Within r2SCAN+rVV10, C16H18ClNO3 (P-1, no. 2) is found to have an electron effective mass m_e* along the a direction of 2.5 m₀.
Within DFT (r2SCAN), CaYAgS3 (Cmcm, no. 63) is found to have an electron effective mass m_e* along the a direction of 0.48 m₀, an effective mass of electrons along the crystallographic c axis of 1.4 m₀ and a conduction-band effective mass along b of 1.6 m₀.
CuMoO4-III (P-1) was studied in DFT (r2SCAN), where its effective mass of electrons at an angle of 9° to [10−1] equals 1.1 m₀, its effective mass of electrons at an angle of 21° to [1−11] equals 3.4 m₀ and its effective mass of electrons at an angle of 8° to [111] equals 35 m₀.
KSrCuH4 (P21/m, no. 11) was studied in DFT (r2SCAN), where its conduction-band effective mass along b equals 0.61 m₀, its m_e* (2° from [001]) equals 0.65 m₀ and its m_e* (2° from a*) equals 0.88 m₀.
Within DFT (r2SCAN), ZnAlON (Pmc21, no. 26) is found to have an effective mass of electrons along the crystallographic c axis of 0.25 m₀, a conduction-band effective mass along b of 0.28 m₀ and an electron effective mass m_e* along the a direction of 0.33 m₀.
C14H12N2NiO4 (P21/c, no. 14) was studied in r2SCAN+rVV10, where its conduction-band effective mass along b equals 34 m₀.
Within r2SCAN+rVV10, GeH3SCl3 (Cm, no. 8) is found to have a conduction-band effective mass along b of 0.56 m₀, an effective electron mass along a* of 0.64 m₀ and an effective mass of electrons along the crystallographic c axis of 0.80 m₀.
Within DFT (r2SCAN), Na3LiTi2F12 (P-421c, no. 114) is found to have an effective mass of electrons along the crystallographic c axis of 49 m₀.
Rb3CuNi2F9 (C2/m, no. 12) was studied in r2SCAN+U, where its conduction-band effective mass along b equals 1.9 m₀ and its effective mass of electrons along the crystallographic c axis equals 6.3 m₀.
RbNp2SbS8 (Cm) was studied in r2SCAN+rVV10, where its electron effective mass m_e* along the a direction equals 2.5 m₀ and its conduction-band effective mass along b equals 21 m₀.
CH7F5N4Zr (Pnma) was studied in r2SCAN+rVV10, where its electron effective mass m_e* along the a direction equals 7.4 m₀ and its conduction-band effective mass along b equals 19 m₀.
SnNbMoO6 (P42nm) was studied in r2SCAN+U, where its effective mass of electrons in the (001) plane equals 2.5 m₀ and its effective mass of electrons along the crystallographic c axis equals 2.1 m₀.